DFT results

* ordered Mo0.25W0.75Rh2 in Pm: BEEF-vdW (remark: doubtful: it includes the strain energy of another functional's geometry) energy relative to the ordered Cm structure -0.140 meV/atom
* Lu2AsTe in P3m1: r2SCAN+SOC electronic density of states near the Fermi level (within about 0.4 eV) 0.374 states/eV per atom
* PtSnO4 in Cmmm: HSE06 hybrid DFT (remark: doubtful) hole effective mass (harmonic mean over directions) 1.481 mₑ
* Zn3FeO4 in Amm2, up-up-down spin configuration: r2SCAN meta-GGA electronic density of states near the Fermi level (within about 0.4 eV) 0.170 states/eV per atom, spin polarisation in the vicinity of the Fermi level -20.14 %, largest on-site spin moment 3.648 μB, total energy with respect to the ferromagnetically initialised state 7.318 meV per Fe atom
* V4Zn2O9 in P1: r2SCAN meta-GGA largest on-site spin moment 1.750 μB
* In2AsPS6 in Pmmn: HSE06 hybrid DFT energy relative to the ordered Imm2 structure -0.397 meV/atom
* krypton (Kr) in R-3m: DFT-LDA (remark: doubtful: it includes the strain energy of another functional's geometry) E − E_hcp 0.58 meV/atom
* Nb2CaKO6 in Cmmm, +1.5% shear, axes [010] and [001]: r2SCAN meta-GGA ⟨dNN⟩ 2.130 Å, shortest Ca nearest-neighbour distance 2.603 Å, first-shell Ca bond distance (max.) 2.977 Å